Q: What does DFT-LDA give for GaMg [C2/m] (uniaxial [001] strain of +1.6%, laterally clamped)?
A: The N(E) within ~0.2 eV of E<sub>F</sub> is 0.392 states/eV per atom and the mean magnitude of the group velocity on the Fermi surface is 10.41 10⁵ m/s.

Q: What does DFT (PBEsol) give for NiFe<sub>7</sub> [Pmmm] (-2% (100) biaxial strain)?
A: The N(E) within ~0.2 eV of E<sub>F</sub> is 1.229 states/eV per atom, the electron spin polarization in an energy window around E<sub>F</sub> is -6.82 %, the maximum local spin moment is 2.500 Bohr magnetons and the average in-plane stress (tensile positive) is -3.259 GPa.

Q: What does HSE06 hybrid DFT give for Ga<sub>2</sub>AgAu [Cmcm] (same cell size and shape as AuZnGa<sub>2</sub>)?
A: The N(E) within ~0.2 eV of E<sub>F</sub> is 0.287 states/eV per atom.

Q: What does HSE06 hybrid DFT give for W<sub>5</sub>Ta<sub>3</sub> [R32]?
A: The N(E) within ~0.2 eV of E<sub>F</sub> is 0.526 states/eV per atom.

Task: estimate the DFT (PBEsol) result for AuLaSi [P6<sub>3</sub>mc] (same cell size and shape as LaAuGe) (remark: doubtful: the average over energy may be far from the value at the Fermi level itself, and can even change the other way).
Answer: N(E) within ~0.2 eV of E<sub>F</sub> 0.519 states/eV per atom

Q: What does MS1 give for bcc Nb (shear strain of +5.4% between the [110] and [001] directions)?
A: The N(E) within ~0.2 eV of E<sub>F</sub> is 1.492 states/eV per atom and the mean magnitude of the group velocity on the Fermi surface is 5.654 10⁵ m/s.

Q: What does DFT-LDA give for MnBO<sub>3</sub> [R-3c]?
A: The N(E) within ~0.2 eV of E<sub>F</sub> is 0.320 states/eV per atom, the electron spin polarization in an energy window around E<sub>F</sub> is 59.77 % and the maximum local spin moment is 3.534 Bohr magnetons.

Q: What does DFT-LDA give for MoCu3Te4 [P-43m]?
A: The N(E) within ~0.2 eV of E<sub>F</sub> is 0.817 states/eV per atom, the Hill shear modulus is 19.91 GPa, the Young's modulus (Voigt–Reuss–Hill average) is 51.30 GPa, the C<sub>11</sub> is 61.39 GPa, the C<sub>12</sub> is 29.98 GPa and the C<sub>44</sub> is 23.33 GPa.

Q: What does DFT (PBEsol) give for Sn<sub>4</sub>CuAu<sub>2</sub> [C2/m] (under 1 GPa pressure)?
A: The N(E) within ~0.2 eV of E<sub>F</sub> is 0.326 states/eV per atom.

Q: What does AM05 give for Mg2Cu [P4/mmm]?
A: The N(E) within ~0.2 eV of E<sub>F</sub> is 0.387 states/eV per atom and the mean magnitude of the group velocity on the Fermi surface is 9.227 10⁵ m/s.

Q: What does HSE06 hybrid DFT give for Cu<sub>7</sub>Ru<sub>3</sub> [Cm]?
A: The N(E) within ~0.2 eV of E<sub>F</sub> is 0.556 states/eV per atom.

Q: What does DFT-LDA give for SbGaSe<sub>2</sub>Te [R3m] (remark: doubtful: the average over energy may be far from the value at the Fermi level itself, and can even change the other way)?
A: The N(E) within ~0.2 eV of E<sub>F</sub> is 0.306 states/eV per atom.

Q: What does r2SCAN meta-GGA give for AuCoCaSi<sub>2</sub> [I-4m2]?
A: The N(E) within ~0.2 eV of E<sub>F</sub> is 0.362 states/eV per atom, the electron spin polarization in an energy window around E<sub>F</sub> is 2.36 %, the Hill shear modulus is 64.74 GPa, the Young's modulus (Voigt–Reuss–Hill average) is 162.1 GPa, the C<sub>11</sub> is 191.1 GPa and the C<sub>12</sub> is 45.97 GPa.

Task: estimate the r²SCAN+D3(BJ) result for SnIn<sub>6</sub>Ag [P4/mmm] (remark: doubtful).
Answer: N(E) within ~0.2 eV of E<sub>F</sub> 0.447 states/eV per atom

Q: What does r2SCAN meta-GGA give for CuCr<sub>2</sub>Zr<sub>3</sub> [Cmmm]?
A: The N(E) within ~0.2 eV of E<sub>F</sub> is 0.895 states/eV per atom, the electron spin polarization in an energy window around E<sub>F</sub> is -47.77 % and the maximum local spin moment is 3.013 Bohr magnetons.

Q: What does WC give for Ru<sub>2</sub>LaGeSi [I4mm]?
A: The N(E) within ~0.2 eV of E<sub>F</sub> is 0.441 states/eV per atom.

Task: estimate the r²SCAN+SOC result for GaYGe [P6<sub>3</sub>/mmc] (same cell size and shape as YSiGe) (remark: doubtful).
Answer: N(E) within ~0.2 eV of E<sub>F</sub> 0.280 states/eV per atom

Task: estimate the DFT (PBEsol) result for Ni<sub>5</sub>ZrSc<sub>4</sub> [P4/mmm].
Answer: N(E) within ~0.2 eV of E<sub>F</sub> 0.808 states/eV per atom

Q: What does optB86b-vdW give for Ta3C [Cmcm] (on the lattice of V3C)?
A: The N(E) within ~0.2 eV of E<sub>F</sub> is 0.404 states/eV per atom.

Q: What does HISS give for Ag<sub>6</sub>Au<sub>2</sub>Mn [P-1] (-1% axial strain in the [100] direction)?
A: The N(E) within ~0.2 eV of E<sub>F</sub> is 0.238 states/eV per atom, the electron spin polarization in an energy window around E<sub>F</sub> is -5.42 % and the maximum local spin moment is 4.618 Bohr magnetons.

Task: estimate the DFT (PBEsol) result for TiTa2Fe3 [P4/mmm].
Answer: N(E) within ~0.2 eV of E<sub>F</sub> 0.773 states/eV per atom, electron spin polarization in an energy window around E<sub>F</sub> 66.98 %, maximum local spin moment 1.010 Bohr magnetons, magnetocrystalline anisotropy energy E<sub>MCA</sub> (positive favors an easy axis) -0.002 meV atom⁻¹, K<sub>MCA</sub> (> 0 for an easy axis) -0.024 MJ/m³ and M<sub>orb</sub> for the most magnetic atomic species 0.023 Bohr magnetons

Task: estimate the r2SCAN meta-GGA result for Pt<sub>2</sub>Ge [P6<sub>3</sub>/mmc] (same cell size and shape as Ni<sub>2</sub>Ge).
Answer: N(E) within ~0.2 eV of E<sub>F</sub> 0.352 states/eV per atom

Task: estimate the MGGAC result for body-centered cubic Pd.
Answer: N(E) within ~0.2 eV of E<sub>F</sub> 1.223 states/eV per atom and mean magnitude of the group velocity on the Fermi surface 4.884 10⁵ m/s

Q: What does HSE06 hybrid DFT give for Al<sub>3</sub>PdIr<sub>2</sub>Zr<sub>3</sub> [P-62m]?
A: The N(E) within ~0.2 eV of E<sub>F</sub> is 0.311 states/eV per atom.